Computed values

TM run on Br1 Cl1 Fr2 I4 K4 (Cm) finished: E_form = -1.8 eV per atom
DFT (LDA) run on InB3As2SbP (Pm) finished: E_form = 0.3 eV per atom
DFT (r2SCAN) run on Cs2 Pb1 Se4 Zn2 (C2/m) finished: E_form = -1.0 eV per atom
hybrid DFT (HSE06) run on Al1 F6 Sc1 (Fm-3m) finished: E_form = -4.0 eV per atom
rev-vdW-DF2 run on B4 Sc1 Ta1 (P6/mmm) finished: E_form = -0.9 eV per atom
r2SCAN+D3(BJ)+SOC run on F1 H2 Li3 (P-3m1) finished: E_form = -1.4 eV per atom
r2SCAN+rVV10 run on LaPdGa (C2/m) finished: E_form = -0.8 eV per atom
mBEEF run on SrPbHg2O2S2 (P3m1) (remark: doubtful: it includes the strain energy of another functional's geometry) finished: E_form = -1.1 eV per atom
r2SCAN+D4 run on Al1 Cu2 Ga1 O4 (P-6m2) finished: E_form = -1.9 eV per atom
PET-MAD-S 1.6 (machine-learned potential) run on InGa4AlAs6 (P3m1) finished: E_form = -0.4 eV per atom
OFR2 run on Mo1 Ta1 (Fd-3m) finished: E_form = -0.1 eV per atom
r2SCAN+rVV10 run on Ag1 Cu1 Ir2 (P4/mmm) finished: E_form = 0.4 eV per atom
SG4 run on Au1 Pt1 (P4/nmm) finished: E_form = 0.0 eV per atom
revTPSS run on Al4 As3 Ga2 P3 (Pmm2) (remark: doubtful: it includes the strain energy of another functional's geometry) finished: E_form = -0.5 eV per atom
MACE-MPA-0 (machine-learned potential) run on Al1 Hf1 Zr6 (P-6m2) finished: E_form = -0.1 eV per atom
DFT-PBEsol run on Fe4 Ta1 Ti1 (F-43m) finished: E_form = -0.3 eV per atom